rVV10 predicts that VSn₄S₁₀ (vanadium tin sulfide) (P3̄m1) has a formation energy per atom of -0.55 eV per atom.
DFT-LDA gives LiO₂Br (Cmcm) (remark: doubtful: it includes the strain energy of another functional's geometry) a formation energy per atom of -0.95 eV per atom.
TM gives intermetallic Ni₂AgCuIn₂ (P6̄m2) (remark: doubtful: it includes the strain energy of another functional's geometry) a formation energy per atom of 0.08 eV per atom.
LAK gives ordered Pd₂CuIn₀.₅Ga₀.₅ (I4/mmm) a formation energy per atom of -0.39 eV per atom.
DFT (PBEsol) gives Sc₅BiTe₄ (scandium bismuth telluride) (Immm) a formation energy per atom of -1.08 eV per atom.
MS0 predicts that InTi₂C (indium titanium carbide) (R3̄m) (remark: doubtful: it includes the strain energy of another functional's geometry) has a formation energy per atom of -0.71 eV per atom.
RPA@r2SCAN predicts that NbVN (niobium vanadium nitride) (P4/nmm) has a formation energy per atom of -0.91 eV per atom.
r2SCAN+SOC gives intermetallic Sr₂Pd₃AuBi₄ (P4̄m2) (remark: doubtful: it includes the strain energy of another functional's geometry) a formation energy per atom of -0.55 eV per atom.
DFT (PBEsol) predicts that Ba₂CdSb₂ (barium cadmium antimonide) (Cmc2₁) has a formation energy per atom of -0.88 eV per atom.
DFT (PBEsol) predicts that UPSe (P4/nmm) has a formation energy per atom of -0.95 eV per atom.
DFT-LDA predicts that Ag₂GaBSe₄ (Ama2) (remark: doubtful: it includes the strain energy of another functional's geometry) has a formation energy per atom of -0.15 eV per atom.
DFT (PBEsol) predicts that a nanosheet of ordered MoSSe₀.₅Te₀.₅ has a formation energy per atom of -0.71 eV per atom.